Task: estimate the DFT-r2SCAN result for tetragonal Co1 Rh2 (P4/nmm, no. 129).
Answer: volume-specific absorption cross-section σ_abs/V of a small sphere in H₂O (400–700 nm) 8.2 μm²/μm³ and volume-specific absorption cross-section σ_abs/V of a small sphere in H₂O (700–1350 nm) 1.9 μm²/μm³

Q: What does DFT-r2SCAN give for CaRuRhC2 (I-4m2)?
A: The volume-specific absorption cross-section σ_abs/V of a small sphere in H₂O (400–700 nm) is 14 μm²/μm³ and the volume-specific absorption cross-section σ_abs/V of a small sphere in H₂O (700–1350 nm) is 8.0 μm²/μm³.

Task: estimate the DFT-r2SCAN result for monoclinic Bi1 Sc4 Se1 Te2 (P2/m, no. 10).
Answer: volume-specific absorption cross-section σ_abs/V of a small sphere in H₂O (400–700 nm) 16 μm²/μm³ and volume-specific absorption cross-section σ_abs/V of a small sphere in H₂O (700–1350 nm) 11 μm²/μm³

Task: estimate the DFT-r2SCAN result for Mg2NiGe2 (C2/m).
Answer: volume-specific absorption cross-section σ_abs/V of a small sphere in H₂O (400–700 nm) 12 μm²/μm³ and volume-specific absorption cross-section σ_abs/V of a small sphere in H₂O (700–1350 nm) 7.0 μm²/μm³

Q: What does DFT-r2SCAN give for orthorhombic Ga1 Sn1 Y2 (Amm2, no. 38)?
A: The volume-specific absorption cross-section σ_abs/V of a small sphere in H₂O (400–700 nm) is 15 μm²/μm³ and the volume-specific absorption cross-section σ_abs/V of a small sphere in H₂O (700–1350 nm) is 7.7 μm²/μm³.

Task: estimate the DFT-r2SCAN result for tetragonal Hf1 N1 Sc2 Zn1 (P4/mmm, no. 123).
Answer: volume-specific absorption cross-section σ_abs/V of a small sphere in H₂O (400–700 nm) 12 μm²/μm³ and volume-specific absorption cross-section σ_abs/V of a small sphere in H₂O (700–1350 nm) 3.9 μm²/μm³

Q: What does DFT-r2SCAN give for orthorhombic C2 Ir1 Y1 (Amm2, no. 38)?
A: The volume-specific absorption cross-section σ_abs/V of a small sphere in H₂O (400–700 nm) is 15 μm²/μm³ and the volume-specific absorption cross-section σ_abs/V of a small sphere in H₂O (700–1350 nm) is 4.9 μm²/μm³.

Task: estimate the DFT-r2SCAN result for cubic Nb1 V1 W2 (F-43m, no. 216).
Answer: volume-specific absorption cross-section σ_abs/V of a small sphere in H₂O (400–700 nm) 11 μm²/μm³ and volume-specific absorption cross-section σ_abs/V of a small sphere in H₂O (700–1350 nm) 4.8 μm²/μm³

Task: estimate the DFT-r2SCAN result for monoclinic Ag6 Al1 Ga1 Sr2 (C2/m, no. 12).
Answer: volume-specific absorption cross-section σ_abs/V of a small sphere in H₂O (400–700 nm) 29 μm²/μm³ and volume-specific absorption cross-section σ_abs/V of a small sphere in H₂O (700–1350 nm) 4.9 μm²/μm³

Q: What does DFT-r2SCAN give for rhombohedral Ca1 Cu5 In1 (R-3m, no. 166)?
A: The volume-specific absorption cross-section σ_abs/V of a small sphere in H₂O (400–700 nm) is 22 μm²/μm³ and the volume-specific absorption cross-section σ_abs/V of a small sphere in H₂O (700–1350 nm) is 2.8 μm²/μm³.

Q: What does r2SCAN+rVV10 give for Ca2NiGe (R3m)?
A: The volume-specific absorption cross-section σ_abs/V of a small sphere in H₂O (400–700 nm) is 42 μm²/μm³ and the volume-specific absorption cross-section σ_abs/V of a small sphere in H₂O (700–1350 nm) is 8.6 μm²/μm³.

Task: estimate the DFT-r2SCAN result for hexagonal TaSi2.
Answer: volume-specific absorption cross-section σ_abs/V of a small sphere in H₂O (400–700 nm) 6.5 μm²/μm³ and volume-specific absorption cross-section σ_abs/V of a small sphere in H₂O (700–1350 nm) 3.4 μm²/μm³

Task: estimate the DFT-r2SCAN result for tetragonal Au1 Nb1 Ti2 (P4/mmm, no. 123).
Answer: volume-specific absorption cross-section σ_abs/V of a small sphere in H₂O (400–700 nm) 15 μm²/μm³ and volume-specific absorption cross-section σ_abs/V of a small sphere in H₂O (700–1350 nm) 3.4 μm²/μm³

Task: estimate the DFT-r2SCAN result for hexagonal Al5 Ba5 Ge1 (P-6m2, no. 187).
Answer: volume-specific absorption cross-section σ_abs/V of a small sphere in H₂O (400–700 nm) 15 μm²/μm³ and volume-specific absorption cross-section σ_abs/V of a small sphere in H₂O (700–1350 nm) 4.9 μm²/μm³

Task: estimate the DFT-r2SCAN result for Ca4PdAu (C2/c).
Answer: volume-specific absorption cross-section σ_abs/V of a small sphere in H₂O (400–700 nm) 52 μm²/μm³ and volume-specific absorption cross-section σ_abs/V of a small sphere in H₂O (700–1350 nm) 5.8 μm²/μm³

Task: estimate the DFT-r2SCAN result for rhombohedral Ag1 Au4 Ga2 La1 (R-3m, no. 166).
Answer: volume-specific absorption cross-section σ_abs/V of a small sphere in H₂O (400–700 nm) 22 μm²/μm³ and volume-specific absorption cross-section σ_abs/V of a small sphere in H₂O (700–1350 nm) 3.3 μm²/μm³